{"formula": "CrB-type YGe", "case": "+1.2% shear strain between [010] and [100]", "xc": "SevenNet-0 (machine-learned potential)", "lowest zone-centre optic mode frequency (negative when imaginary) [cm-1]": 72.57}
{"formula": "Sr3SSe2", "sg": "#164", "case": "+1% uniaxial strain along [1-100], other dimensions held", "xc": "GGA-PBEsol", "lowest zone-centre optic mode frequency (negative when imaginary) [cm-1]": 78.00}
{"formula": "GeAsSe", "sg": "#52", "case": "+1.5% biaxial strain in the (001) plane", "xc": "PET-MAD-S 1.6+D3(BJ) (machine-learned potential)", "lowest zone-centre optic mode frequency (negative when imaginary) [cm-1]": 24.40}
{"formula": "AgCd2GaTe4", "sg": "I-42m", "xc": "r²SCAN", "lowest zone-centre optic mode frequency (negative when imaginary) [cm-1]": 32.40, "orientation-averaged phonon thermal conductivity at 300 K [W/(m·K)]": 2.490, "basal-plane (⊥ c) lattice thermal conductivity at T = 300 K [W/(m·K)]": 2.445, "lattice thermal conductivity parallel to c (300 K) [W/(m·K)]": 2.579, "isotopically pure lattice thermal conductivity κ_pure at 300 K, averaged over x, y and z [W/(m·K)]": 2.507}
{"formula": "PbSi6C7", "sg": "#160", "xc": "PET-OMAD-S (machine-learned potential)", "lowest zone-centre optic mode frequency (negative when imaginary) [cm-1]": 58.80, "orientation-averaged phonon thermal conductivity at 300 K [W/(m·K)]": 119.2, "basal-plane (⊥ c) lattice thermal conductivity at T = 300 K [W/(m·K)]": 163.1, "lattice thermal conductivity parallel to c (300 K) [W/(m·K)]": 31.54, "isotopically pure lattice thermal conductivity κ_pure at 300 K, averaged over x, y and z [W/(m·K)]": 130.3}
{"formula": "Co3Al2Ge2", "sg": "#71", "case": "on the lattice of Co3Ga2Ge2", "xc": "PET-OMat-S (machine-learned potential)", "lowest zone-centre optic mode frequency (negative when imaginary) [cm-1]": 101.5}
{"formula": "BaLaCd2Zn2", "sg": "P-3m1", "xc": "GGA-PBEsol", "lowest zone-centre optic mode frequency (negative when imaginary) [cm-1]": 49.60, "ρph(300 K) in the ab plane [μΩ cm]": 62.96, "phonon-induced electrical resistivity in the c direction at 300 K [μΩ cm]": 268.0, "electron-phonon coupling parameter": 0.949, "electron mean free path at 300 K [nm]": 2.579}
{"formula": "MgCaGe2P4", "sg": "I-4", "xc": "PET-OMat-S (machine-learned potential)", "lowest zone-centre optic mode frequency (negative when imaginary) [cm-1]": 90.54}
{"formula": "rhombohedral graphite (carbon)", "case": "-0.8% biaxial strain in the (0001) plane", "xc": "r2SCAN+rVV10", "lowest zone-centre optic mode frequency (negative when imaginary) [cm-1]": 876.4}
{"formula": "LuTi2Ga4", "sg": "I4/mmm", "case": "+3.6% uniaxial strain along [001]", "xc": "PET-OMAD-S (machine-learned potential)", "lowest zone-centre optic mode frequency (negative when imaginary) [cm-1]": 46.77}
{"formula": "RuNiMgGa", "sg": "#216", "case": "on the lattice of RuNiZnGa", "xc": "r²SCAN", "lowest zone-centre optic mode frequency (negative when imaginary) [cm-1]": 212.7}
{"formula": "In2SbBi", "sg": "I-42d", "xc": "r²SCAN", "lowest zone-centre optic mode frequency (negative when imaginary) [cm-1]": 30.27}